Calculated properties

Compound & Space group & Case & Method & Remark & Result \\
\hline
amorphous Si$_{3}$N$_{4}$ surface with 4.3 NH$_{2}$ and 4.3 NH groups per nm² & - & intact adsorbed aniline, coverage = 0.86/nm2 & r2SCAN on r2SCAN+rVV10 geometries & one small patch, and a learned potential made the glass; the surface is metastable, as it has a lower form & E$_{vac}$(with adsorbate) − E$_{vac}$(without adsorbate) 0.49 eV \\
Si(110), with one H on each top Si atom & - & etch step (*Si)(*SiH)Si(OH)2 + H2O(g) + NH3(g) → (*Si)Si(OH)3 + *SiH2 + NH3(g) (H2O breaking the Si-Si chain bond, with NH3 as the proton's relay; once the site has reacted with 1 H2O), 1.25 nm² cell & HSE06-D3(BJ)//r2SCAN+rVV10 with a ωB97M-V cluster correction & r2SCAN+rVV10 missed its lab check on barriers; a higher saddle may lie on the way; other bonds change too; the saddle covers only a later part of the step & activation energy relative to an intermediate 1.65 eV; energy of the transition state with respect to the infinitely separated reactants 0.55 eV \\
SiH$_{2}$N(CH$_{3}$)$_{2}$–H bond-breaking step SiH$_{3}$N(CH$_{3}$)$_{2}$* → SiH$_{2}$N(CH$_{3}$)$_{2}$* + H* on Si-terminated NiSi$_{2}$(111) with 5.2 CH$_{2}$CHCH$_{2}$ nm⁻² preadsorbed & - & cell cross-section 1.15 nm^2 & harmonic transition-state theory on r2SCAN+rVV10//rev-vdW-DF2 & the same calculation in rev-vdW-DF2 missed its lab check on clean surfaces' barriers; the surface itself rearranges; the layer has a lower arrangement that the search missed; the search may have missed a lower arrangement of the layer; the barrier may be too low, as DFT didn't follow the whole path; may be too fast, as any rise to the separated fragments isn't counted & log₁₀ of the forward rate constant k$_{f}$ (s⁻¹) at 200 °C -9.6; log₁₀ of the forward rate constant k$_{f}$ (s⁻¹) at 300 °C -5.9; log₁₀ of the forward rate constant k$_{f}$ (s⁻¹) at 400 °C -3.2 \\
HfO$_{2}$/SiO$_{2}$ gate stack on Si(001) & - & O atom (bonded to 1 Si at 1.66 Å and 2 Hf at 2.14 to 2.44 Å; 1.7 Å from the defect's centre; 0.4 Å into the amorphous HfO2 from the SiO2/HfO2 interface nearest the channel's upper face) at an O vacancy (charge 0; 0.1 Å into the amorphous HfO2 from the SiO2/HfO2 interface nearest the channel's upper face) in a stack & HSE06 ΔSCF & atoms' shifts narrowly missed their lab check; one small model of the interface; includes a wider rearrangement of the stack; atoms move off their sites & O 1s BE shift vs. the same atom without the defect 0.32 eV \\
one chlorine atom introduced into the amorphous TiN structure & - & results from individual cells averaged & r²SCAN & not checked against measurements; the glass itself settled at a site, which makes this unsure; a most stable site has a host atom moved to another place, and a lower one may have been missed; a site's energy may be too low, if the glass itself settled; a learned potential made the glass & zero-point energy correction to E$_{sol}$ at the most stable site, Cl$_{2}$(g) reference 0.03 eV \\
amorphous Al2O3 on amorphous SiO2 & - & O atom (bonded to 2 Si at 1.69 to 1.73 Å and 1 Al at 1.92 Å; 5.0 Å from the defect's centre; 2.6 Å into the amorphous SiO2 from the interface) at an O vacancy (charge +2; 0.5 Å into the amorphous Al2O3 from the interface) in a stack & HSE06 ΔSCF & atoms' shifts narrowly missed their lab check; one small model of the interface; includes a wider rearrangement of the stack; includes this model's interface dipole & core-level shift (CLS) of O 1s from its mean binding energy inside the pristine (defect-free) amorphous Al$_{2}$O$_{3}$ 2.90 eV \\
an O vacancy with added H near the interface of amorphous HfO2 on amorphous InGa3Zn2O8 & - & 2.0 Å into the amorphous HfO2 from interface 1 & HSE & one site in one model; the passivant doesn't stay bonded at the defect; its depth differs with its charge & IAO charge of the H atom, charge state +3 0.40 e \\
a-In$_{2}$O$_{3}$ & - & O atom (bonded to 3 In at 2.02 to 2.15 Å), sample 6, generated by quenching, no defect introduced & HSE06 on r2SCAN geometries & such values missed their lab check; a learned potential made the glass & ¹⁷O C_Q 4.58 MHz \\
shorted MIM structure with iridium-terminated IrAl(001) plates and a (001)-oriented P4mm PbZr$_{0.5}$Ti$_{0.5}$O$_{3}$ insulator & - & 16 cation planes thick, ending in (Zr,Ti)O2 below and PbO above, ordered alloy, CsCl-type IrAl strained to fit the film, abrupt single-domain model, at the top electrode & r2SCAN+rVV10 & this method missed its lab check; the electrode is strained by up to 5.7%; sensitive to the k-mesh; carriers spilled into the film in r2SCAN+rVV10, so barriers and fields reflect a pinned band edge, not the interface; includes any change in the interface's bonding & change in electron Schottky barrier height on polarization reversal (P away from minus toward the electrode) 0.06 eV; effective screening length of the electrodes 0.003 Å \\
aqueous cleavage of the Ge-O bond of Ge(GeH3)(OH)2-OGeH3 (a cluster model of germanium's native oxide) by H2O2 (keeping its O-O bond) & - & 3 additional explicit water molecules, 1 M etchant, associative mechanism & ωB97M-V/SMD//B3LYP-D4 & this method missed its lab check & Gibbs free energy barrier at 25 °C (largest rise from the reactants or any preceding minimum) 82.5 kJ mol⁻¹; log10(k$_{Eyring}$/s⁻¹) per bond at 25 °C with 1 mol/L etchant -1.7; log10 k$_{Eyring}$ (second order, per bond, k in L mol⁻¹ s⁻¹, dilute limit, 25 °C) -1.7 \\
alpha-cristobalite SiO$_{2}$ (101) surface carrying 4.9 × 10¹⁴ single silanols/cm² & - & band of the antisymmetric deformation of CH3 bonded to Al (6 modes per cell) at the reacting site after the step O-SiMe3* + [AlMe2(OiPr)]2 → O-Al2Me3(OiPr)2* + SiMe4 (earlier: SiMe3(NMe2) binds at O-H and loses NMe2 as HNMe2), supercell cross-section 1.6 nm² & r2SCAN+rVV10 & such values missed their lab check in r2SCAN+rVV10; the product may have lower forms & intensity-weighted harmonic frequency ΣI_iω_i/ΣI_i 1449 1/cm; harmonic wavenumber after deuteration (H → D) 1046 1/cm \\
amorphous In-Zn mixed oxide with a molar In-to-Zn ratio of 1:2 & - & Zn atom (bonded to 4 O and 1 H; to 4 O without the defect; 2.09 Å from the defect) at interstitial H (charge -1; as H on metal; nearest metals In at 1.8 Å, Zn at 1.9 Å, Zn at 2.1 Å, In at 2.9 Å and In at 2.9 Å) & LAK on r2SCAN geometries & such values missed their lab check; a learned potential made the glass; usually not the lowest form at this charge & nuclear quadrupole coupling constant C_Q of ⁶⁷Zn -14.6 MHz \\
low-density amorphous InGaZnO$_{4}$ (5.24 g/cm³) & - & H atom (of a hydroxyl; nearest O at 0.963 and 3.34 Å; its O has Zn at 2.00 Å (which has 3 O), In at 2.14 Å (5 O)) at interstitial H (charge -1; as a hydroxyl; nearest metals Zn at 2.6 Å, In at 2.7 Å, Ga at 3.4 Å, Ga at 3.5 Å and Zn at 3.6 Å) & LAK on r2SCAN geometries & such values missed their lab check, which had only other elements; a learned potential made the glass; metals trap two of the electrons, and in HSE06 such forms are almost never as stable as charge +1; includes a lasting rearrangement of the glass & ²H quadrupolar coupling constant (C_Q) 0.314 MHz; quadrupolar asymmetry 0.04 \\
SiO$_{2}$ on polar 4H-SiC surfaces & - & C atom (bonded to 3 C at 1.55 to 1.57 Å; 0.5 Å from the defect's centre; 6.6 Å into the 4H-SiC from the interface at the C face (000-1) of 4H-SiC) at a Si vacancy (charge +1; spin moment 1 μB; 6.4 Å into the 4H-SiC from the interface at the C face (000-1) of 4H-SiC) in a stack & HSE & one small model of the interface; atoms move off their sites & net charge on C from ground-state IAO population analysis -0.04 e \\
ZrSiO4 & I41/amd & F on O's site next to a vacancy of O, charge 0, spin 1/2, about Cs symmetry & HSE & this charge is never the stable one & net spin magnetization summed over all F sites 0.06 electrons; net spin magnetization summed over all O sites 0.22 electrons; net spin magnetization summed over all Si sites 0.37 electrons; net spin magnetization summed over all Zr sites 0.35 electrons \\
amorphous In-Ga mixed oxide with a molar In-to-Ga ratio of 1:2 & - & In atom (with a share of the trapped electrons; neighbours O at 2.11, 2.13, 2.15, 2.56 and 2.64 Å; nearest metal Ga at 2.71 Å; 1.66 Å from the defect) at an O vacancy (charge 0; the missing O was bonded to 1 In and 2 Ga; nearest metals Ga at 1.6 Å, In at 1.7 Å, Ga at 1.9 Å, Ga at 3.0 Å and Ga at 3.4 Å) & LAK ΔSCF on r2SCAN geometries & not checked against measurements; a learned potential made the glass & XPS chemical shift ΔE$_{b}$ of the In 3d level relative to its mean in the defect-free film -0.03 eV \\
Ti in place of one Si atom 3.4 Å below the Si/Ti-terminated TiSi(210) surface & - & axes b < c < a & r2SCAN+rVV10 on rescaled rev-vdW-DF2 geometries & the same calculation in rev-vdW-DF2 missed its lab check on pure metals & Ti_Si defect formation energy with chemical potentials from solid Ti and solid Si 2.93 eV; E$_{segr}$ from a like site at 5.0 Å depth to this site (negative if exothermic) 0.07 eV \\
In_Al defect near the interface between amorphous Al$_{2}$O$_{3}$ and the amorphous InGa$_{3}$Zn$_{2}$O$_{8}$ beneath it & - & layer: amorphous Al$_{2}$O$_{3}$, distance from interface 2: 2.3 Å, bonded atoms: 4 O & HSE & one site in one model; involves a charge at which the stack's own anions bond to each other; this method missed its lab check & ε(+2/0) − E$_{VBM}$, a-InGa$_{3}$Zn$_{2}$O$_{8}$ 1.25 eV; (+2/0) charge transition level below the CBM of amorphous InGa$_{3}$Zn$_{2}$O$_{8}$ 1.61 eV; ε(+2/0) − E$_{VBM}$, a-Al$_{2}$O$_{3}$ 0.92 eV; (+2/0) charge transition level below the CBM of amorphous Al$_{2}$O$_{3}$ 4.52 eV \\
hydroxylated (0001) surface of hexagonal La$_{2}$O$_{3}$ with 10.0 OH groups per nm² & - & reaction O-H* + Si2Cl6 → O-Si(SiCl3)Cl2* + HCl (first ligand exchange; SiCl3 = trichlorosilyl), periodic surface cell, 1.20 nm² & RPBE//r2SCAN+rVV10 & r2SCAN+rVV10 missed its lab check on barriers; a higher saddle may lie on the way; a lower path may exist; the products lie above the transition state; the saddle covers only part of the step; the saddle may be that of another motion & activation energy (largest minimum-to-saddle rise) 0.00 eV; E$_{TS}$ − E(separated reactants) -0.84 eV \\
cubic Ni$_{3}$Si & #221 & $\mathrm{Cl_{i}}$, other low-energy configuration (not the ground-state site), Cl next to 6 Ni, Ni host atoms pushed off lattice sites, d = 1.15 Å to nearest ideal Ni site & r²SCAN & rough, from a coarse k-mesh & relaxation volume ΔV$_{rel}$ 27.3 Å³ \\
third TS in the Si-Ge bond-breaking reaction between NH$_{2}$O⁻(aq) and the SiGe model cluster Si(OH)$_{3}$-GeH$_{3}$ & - & 3 further explicit waters, etchant at 1 mol/L, associative path; at this point: H transfer & B3LYP-D4/C-PCM & - & Si–Ge_LG distance (LG: leaving group) 4.182 Å; imaginary frequency (absolute value) 1367 1/cm \\
cubic OsAl & #221 & Pt diffusion by exchange with a vacancy, on the Al sublattice, in a pair with one Al vacancy & PBEsol on r2SCAN geometries & the same calculation in r2SCAN missed its lab check; a lower, disordered structure isn't counted; an upper bound & activation energy for diffusion with a frozen-in vacancy concentration 3.63 eV \\
a free-standing (010) film of 6 cation layers cut from polar orthorhombic (Pca21) ZrO2 & - & polar axis c, 2×1 cell, bare, doped with 1 Ti for Zr per 54 Å² cell, dopants in the second cation layer & r2SCAN+rVV10 & this method missed its lab check & Ti seg. energy vs. mid-film position (favorable when negative) -0.324 eV per Ti \\
baddeleyite-type HfO$_{2}$ & - & $\mathrm{F_{i}}$-$\mathrm{Nb_{Hf}}$, charge 0, atom: O with 1 Nb at 1.95 Å and 2 Hf at 2.11 to 2.15 Å, 1.9 Å from the defect & r2SCAN ΔSCF & such values missed their lab check & O 1s XPS chemical shift vs. the equivalent site in the defect-free crystal 0.33 eV; O 1s core-level binding energy shift relative to the average over O sites in the perfect crystal 0.09 eV; initial-state contribution to the O 1s core-level shift relative to the same site in the perfect crystal 0.55 eV; screening contribution to the O 1s binding-energy shift with respect to the corresponding site in the pristine crystal -0.22 eV \\
IrAl (CsCl prototype), Σ3 (111)[1$\bar{1}$0] symmetric tilt grain boundary, Zn on Ir site & - & 0.62 nm² per solute atom & RPBE & not checked against measurements & segregation energy at the most stable site, relative to a substitutional site in bulk IrAl (negative = favorable segregation) -1.12 eV \\
amorphous Ga-Zn mixed oxide with a molar Ga-to-Zn ratio of 1:2 & - & Zn atom (bonded to 5 O; to 4 O without the defect; 3.77 Å from the defect) at interstitial H (charge -1; as H on metal; nearest metals Ga at 1.5 Å, Ga at 2.6 Å, Zn at 2.9 Å, Zn at 3.0 Å and Ga at 3.1 Å) & r²SCAN & not checked against measurements; a learned potential made the glass; usually not the lowest form at this charge; includes a lasting rearrangement of the glass; without the cell's charged background, about 0.2 eV higher per unit of positive charge; with the core hole its sign may differ & initial-state Zn 1s binding energy relative to the average for zinc in the defect-free film -0.25 eV; Zn 1s binding energy shift without final-state effects, relative to the same atom in the absence of the defect 0.19 eV \\
reaction Ni(tmeda)Cl* + AlH(CH3)2Cl* → Ni(tmeda)(CH3)Cl* + AlH(CH3)Cl* on Al-terminated NiAl(100) & - & tmeda: tetramethylethylenediamine & harmonic transition-state theory on rev-vdW-DF2 & this method missed its lab check on barriers; a bond is so stretched that an adsorbate may be little more than its pieces; only an estimate, as no saddle converged & log10 k$_{fwd}$ (s⁻¹ per site, unit coverages) at 200 °C 2.8; log10 k$_{fwd}$ (s⁻¹ per site, unit coverages) at 300 °C 4.5; log10 k$_{fwd}$ (s⁻¹ per site, unit coverages) at 400 °C 5.7; log10 of the reverse rate coefficient in s⁻¹ per surface site at 300 °C, for unit coverages of the reacting species 9.3 \\
anatase TiO$_{2}$ & - & $\mathrm{Y_{Ti}}$-$\mathrm{Mg_{Ti}}$, charge -1, atom: Mg with 6 O at 1.91 to 2.10 Å, part of the defect & r²SCAN & - & Mg Bader charge q (ground state) 1.67 e \\
amorphous multicomponent oxide with In, Ga and Zn cations in a mole ratio of 10:1:1 & - & O atom (bonded to 3 In; 3.10 Å from the defect) at interstitial H (charge +1; as a hydroxyl; nearest metals In at 2.8 Å, Zn at 2.8 Å, In at 2.9 Å, Ga at 3.4 Å and In at 3.7 Å) & HSE06 on r2SCAN geometries & such values missed their lab check; a learned potential made the glass; includes a lasting rearrangement of the glass; the sign means little, as η is near 1 & ¹⁷O C_Q 5.10 MHz \\
monoclinic ZrO$_{2}$ & #14 & $\mathrm{Ta_{Zr}}$-$\mathrm{Sr_{Zr}}$, charge 0, spin 1/2, about C1 symmetry, nucleus: Zr with 7 O at 2.04 to 2.31 Å, 3.91 Å from the atom with the most spin & r2SCAN on HSE06 geometries & this charge is never the stable one; the isotropic part is numerically unsure by about 3 MHz; the isotropic part lacks core polarization; in a test radical the isotropic part was over 25% off the all-electron value & ⁹¹Zr Fermi contact term A$_{iso}$ -5.99 MHz \\
amorphous In-Ga mixed oxide with a molar In-to-Ga ratio of 1:1 & - & Ga atom (bonded to 4 O; to 5 O without the defect; 2.18 Å from the defect) at an O vacancy (charge +2; the missing O was bonded to 3 In and 1 Ga; nearest metals In at 2.1 Å, Ga at 2.2 Å, In at 2.3 Å, In at 2.6 Å and Ga at 3.4 Å) & LAK on r2SCAN geometries & such values missed their lab check; a learned potential made the glass & nuclear quadrupole coupling constant C_Q of ⁷¹Ga 19.1 MHz \\
reaction AlH(CH3)2* → Al(CH3)2* + H* on Al-terminated θ-CuAl2(001) precovered with 2.2 hfac per nm² & - & 1.83 nm² cell, hfac: hexafluoroacetylacetonate & harmonic transition-state theory on optB88-vdW//rev-vdW-DF2 & the same calculation in rev-vdW-DF2 missed its lab check on clean surfaces' barriers; the layer rearranges into a lower form than its reference; the layer has a lower arrangement that the search missed; counts from the reactant's rearranged layer; the search may have missed a lower arrangement of the layer & log₁₀ of the forward rate constant k$_{f}$ (s⁻¹) at 200 °C 7.7; log₁₀ of the forward rate constant k$_{f}$ (s⁻¹) at 300 °C 8.7; log₁₀ of the forward rate constant k$_{f}$ (s⁻¹) at 400 °C 9.4; log10 of the reverse rate coefficient in s⁻¹ per surface site at 300 °C, for unit coverages of the reacting species 11.1 \\